{"compound": "MnRh5Ga4", "space_group": "P4/mmm", "method": "r2SCAN meta-GGA", "d ln M/d ln V": 0.23, "bulk modulus −V(∂P/∂V) [GPa]": 202}